BaEu2O5Zn (space group #71)
functional: DFT (r2SCAN)
crystallographic density Dx: 7.48 g/cm^3
energy relative to competing phases: 35 meV atom⁻¹
E_coh per atom: 5.17 eV/atom

Ni5Sm3Zn (space group #164)
functional: DFT (PBE)
crystallographic density Dx: 9.00 g/cm^3
density of states at the Fermi level: 0.87 per eV per atom

ReCl4 (space group P-1)
functional: r2SCAN+rVV10
crystallographic density Dx: 4.26 g/cm^3
energy relative to competing phases: 18 meV atom⁻¹
E_coh per atom: 3.53 eV/atom

Ce4NiSb4 (space group #71)
functional: DFT (r2SCAN)
crystallographic density Dx: 6.71 g/cm^3
energy relative to competing phases: 35 meV atom⁻¹
E_coh per atom: 4.64 eV/atom
density of states at the Fermi level: 0.54 per eV per atom

VRu3C (space group Pm-3m)
functional: DFT (r2SCAN)
crystallographic density Dx: 9.62 g/cm^3
E_coh per atom: 6.18 eV/atom
density of states at the Fermi level: 0.853 per eV per atom

CaB2O4 (space group I-4)
functional: DFT (PBE)
crystallographic density Dx: 3.08 g/cm^3
energy relative to competing phases: 94 meV atom⁻¹
E_coh per atom: 6.47 eV/atom
lab value: CaB2O4 (calciborite, Pccn): density 2.88 g/cm³

CoF6Th (space group #148)
functional: r2SCAN+U
crystallographic density Dx: 5.25 g/cm^3
energy relative to competing phases: 97 meV atom⁻¹

ClPd2S3 (space group #12)
functional: rev-vdW-DF2
crystallographic density Dx: 4.83 g/cm^3
energy relative to competing phases: 30 meV atom⁻¹